First-principles data

Q: What does r2SCAN meta-GGA give for Fe3AlSi2 [P4/mmm]?
A: The ΔHf is -0.3 eV atom⁻¹.

Task: estimate the r2SCAN+D4 result for ordered ZrSe₁.₅S₁.₅ [Pm].
Answer: ΔHf -1.3 eV atom⁻¹

Q: What does r2SCAN+U+rVV10 give for AlMoO₃ [P2₁/m]?
A: The ΔHf is -2.6 eV atom⁻¹.

Task: estimate the r2SCAN+rVV10 result for CaEu₂Ga [P4/mmm].
Answer: ΔHf -0.3 eV atom⁻¹